First-principles data

| Formula | Symmetry | System | Functional | Remark | Result |
|---|---|---|---|---|---|
| reaction 3 Pt(MeCp)(CH3)3(g) + SiHCl3(g) → Pt3Si(s) + 3 cyclo[C(CH2)CHCHCHCH](g) + 2 C2H4(g) + 5 CH4(g) + 3 HCl(g) | - | - | ωB97M-V with measured sublimation enthalpies and rev-vdW-DF2's formation energy of the solid | this method missed its lab check | enthalpy change of the reaction at 298 K -2.59 eV |
| gas-phase ion-pair formation e⁻ + MgH(tBu) → Mg(tBu)⁺ + H⁻ + e⁻ | - | - | B2GP-PLYP-D3(BJ)//ωB97X-D3(BJ) | not checked against measurements | thermochemical onset at 0 K 8.39 eV |
| gas-phase reaction Ir(dmae)3 → Ir(dmae)2 + dmae | - | dmae: 2-dimethylaminoethoxo | a collision-limit estimate on ωB97M-V//PBE0-D3(BJ) | not checked against measurements; the functionals disagree widely | upper limit of log10 k∞ (k∞ in s⁻¹) at 200 °C -2.0; upper limit of log10 k∞ (k∞ in s⁻¹) at 300 °C 2.3; upper limit of log10 k∞ (k∞ in s⁻¹) at 400 °C 5.3 |
| gaseous Mn(hfac)2 | - | hfac: hexafluoroacetylacetonato | PBE0-D3(BJ) | - | r(Mn-O) between the central atom and the ligand 2.030 Å; IAO net atomic charge on the central manganese atom 1.44 e; net Bader charge on the Mn center 1.56 e |
| interstitial oxygen in amorphous indium gallium zinc oxide (In:Ga:Zn = 1:1:4) | - | at a site where it rests at charge 0 as a peroxide ion, with O bonded to Zn at 2.03 Å, Zn at 2.10 Å, Zn at 2.11 Å, and O bonded to Zn at 1.96 Å, In at 2.26 Å | DFT (r2SCAN) | a learned potential made the glass; not checked against measurements, and a related check on crystals missed; one site in one model | (0/2-) CTL above the VBM 0.67 eV |
| 4H-polytype SiC, (0001) surface with bilayer steps, remaining dangling bonds terminated by H | - | reaction SiHCl(g) → SiHCl* (addition to dangling bonds; the Si atom bridges the two sites) at an atom of a step's edge and the lower terrace's nearest (bare C and bare Si), lateral cell area of 2.62 nm² | r2SCAN+rVV10 | - | zero-point vibrational contribution to the energy of reaction, with the separated reactants as the zero of energy and the product as the final state 0.14 eV |
| interstitial H in amorphous Ga2O3 | - | mean over sites | HSE06 (relaxed in HSE06) | a learned potential made the glass; not checked against measurements; some of its traps are shallow in r2SCAN, and may ionise in a larger cell | total energy of the O–H configuration with two electrons trapped nearby minus that of the hydride, both at charge -1 -0.16 eV |
| splitting of adsorbed cyclo[CH(SiCl)CHCHCHCH] into surface-bound Cp and SiCl fragments on the RhSi(011) slab terminated by silicon (MnP-type phase, cell edges b < a < c) | - | - | optB88-vdW//rev-vdW-DF2 | the same calculation in rev-vdW-DF2 missed its lab check | activation energy from the adsorbed reactant 0.74 eV |
| reaction Ir(cyclo[CCH2CH2CHCHCH2CH2CH])(Cp)* → Ir(Cp)* + cyclo[CCH2CH2CHCHCH2CH2CH]* on Ir(111) | - | - | rev-vdW-DF2 | this method puts whole depositions too far uphill | reaction energy at infinite separation of the adsorbed species 0.15 eV |
| the reaction 6 Al(N(CH3)2)3(g) + 1/2 [ScI3]2(g) → Al3Sc(s) + 3 AlI(g) + 18 CH3NCH2(g) + 9 H2(g) | - | - | r2SCAN+rVV10//rev-vdW-DF2 | this method missed its lab check, putting depositions too far uphill | electronic energy change of the reaction, ΔE 34.39 eV; Gibbs free energy of reaction at 200 °C and 1 bar partial pressure of each gas 14.15 eV; Gibbs free energy of reaction at 300 °C and 1 bar partial pressure of each gas 10.63 eV; Gibbs free energy of reaction at 400 °C and 1 bar partial pressure of each gas 7.08 eV |
| Mo(110) (clean surface) | - | reaction MoO2Cl2 → MoO2Cl2* (between the inhibitors) at a full inhibitor layer of butylamine (bound by BuNH2 → C4H10N* + ½ H2; 5.9 per nm²), less one molecule per cell,, slab cell with a surface area of 1.54 nm² | rev-vdW-DF2//r2SCAN+rVV10 | not checked against measurements; the adsorbed precursor is ionized, so this holds only at about one per cell; the inhibitors move aside, over an unknown barrier; the top may be a constrained point on the way into the layer | Ea from the adsorbed state 1.35 eV |
| N2 O1 Si2 | Cmc21 | oxygen antisite on the nitrogen site adjacent to a silicon monovacancy, charge state -3, C1 symmetry | PBEsol at r2SCAN's lattice | - | average O–Si bond length over 2 bonds to the defect O 1.610 Å |
| Si28B24N54C8H10 model of amorphous SiBCN with 8 at.% hydrogen | - | one Ar atom | transition-state theory on r2SCAN on r2SCAN+rVV10 geometries | not checked against measurements; the glass is a bond-switching model; may hold only below about 10^5 Pa; uncertain by an order of magnitude or more; a real film may be far more permeable | base-10 logarithm of the dilute-gas permeability P in mol/(m s Pa) at 25 °C, median across 5 cells -44.3 |
| C | Fd-3m | cerium at a substitutional site, neutral charge state | DFT (PBEsol) | from a small supercell, whose images affect the defect strongly | separation between the cerium atom and each of its 4 nearest carbon atoms 1.99 Å; Ce–C stretching force constant for the 4 nearest C neighbors 23.9 eV/Å² |
| gas-phase dissociative ionization e⁻ + SeH(OMe) → Se(OMe) + H⁺ + 2 e⁻ | - | - | r2SCAN-D4//ωB97X-D3(BJ) | not checked against measurements | thermochemical onset at 0 K 16.49 eV |
| (0001) face of beta-Si3N4 carrying 6.0 silicon-hydrogen bonds and 6.0 NH groups per square nanometre | - | reaction aniline → NHPh* + H* (by N-H scission, opening one of the surface's Si-N bonds), slab cell with a surface area of 1.50 nm² | rev-vdW-DF2//r2SCAN+rVV10 | not checked against measurements | reaction energy from the separated reactants to the adsorbed products 1.14 eV |
| InGaZnO4 with an amorphous structure | - | Zn atom (bonded to 4 O; 3.23 Å from the defect) at interstitial H (charge -1; as H on metal; nearest metals In at 1.9 Å, In at 1.9 Å, Ga at 2.8 Å, Ga at 2.8 Å and Zn at 3.2 Å) | DFT (r2SCAN) | not checked against measurements; a learned potential made the glass; usually not the lowest form at this charge; includes a lasting rearrangement of the glass; without the cell's charged background, about 0.2 eV higher per unit of positive charge; with the core hole its sign may differ | Zn 1s BE shift (initial state only) vs. mean Zn BE of the defect-free film 0.23 eV; initial-state Zn 1s core-level binding energy shift relative to the same atom in the defect-free structure 0.10 eV |
| amorphous indium gallium oxide (In:Ga = 1:2 in atomic ratio) with interstitial oxygen | - | charge 0, as a peroxide ion, with O bonded to Ga at 1.91 Å, Ga at 1.94 Å, and O bonded to Ga at 1.99 Å, Ga at 2.03 Å | DFT (r2SCAN) | a learned potential made the glass | O–O bond length 1.455 Å; maximum harmonic wavenumber ν̃_max of the defect atoms, host held fixed 947 cm^-1; mean q_Bader of that O -0.71 e |
| (101) face of alpha-cristobalite SiO2 carrying 4.9 hydroxyls per square nanometre as single silanols | - | surface Si atom (bonded to 3 O, and to C of the adsorbate; 1.4 Å below the adsorbate-free surface's top heavy atom) beside reacted CF2 (turned into CHF2O (with OH from the slab, on Si)), 0.61 nm⁻² coverage | r2SCAN+rVV10 | other products may be lower | shortest Si–O bond length 1.61 Å; maximum Si–O bond length 1.62 Å; Si–C bond length to the adsorbate 1.91 Å |
| CuAl | C2/m | stoichiometric crystal, cell with β = 125° | PBEsol + transition-state theory with r2SCAN vibrations | the same calculation in r2SCAN missed its lab check on diffusion in compounds; leaves out a mechanism that could be faster; a lower path may exist | diffusion activation energy Q in the c direction at 300 °C for net transport of entire formula units (not tracer diffusion) 1.99 eV; common logarithm of the c-axis net-transport diffusivity (not the tracer value) of whole formula units in cm²/s at 100 °C -26.7; common logarithm of the c-axis net-transport diffusivity (not the tracer value) of whole formula units in cm²/s at 300 °C -17.4; common logarithm of the c-axis net-transport diffusivity (not the tracer value) of whole formula units in cm²/s at 400 °C -14.8 |
| aqueous conversion of [Sc(HO2)3(H2O)3] (distorted dodecahedral, singlet, ligand bound by 3 O and 2 OH, protonated at O and coordinated O ×2) to [Sc(HO2)3(H2O)] (pentagonal bipyramidal, singlet, ligand bound by 3 O and 3 OH, protonated at coordinated O ×3) | - | balanced by liquid water; ligand, in any protonation state: peroxide | r2SCAN-D4/SMD//B3LYP-D4 with no outer waters | not checked against measurements | standard Gibbs energy difference (products − reactants) at 25 °C -4.4 kJ mol⁻¹ |
| Al3 La1 Ni2 | Cmcm | r2SCAN-optimized geometry, lattice parameters a > b > c | DFT (r2SCAN) | - | average Fermi velocity 4.41 ×10⁵ m/s |
| RuTi | Pm-3m | neutral Ru vacancy, removed Ru referred to the pure element | DFT (r2SCAN) | not checked against measurements | E_form 2.87 eV |
| RuCp(CO) adsorbed on Ru(10-11) | - | - | r2SCAN+rVV10//rev-vdW-DF2 | the same calculation in rev-vdW-DF2 missed its lab check | E_form using solid Ru and CH4, H2O and H2 gases as references 5.45 eV |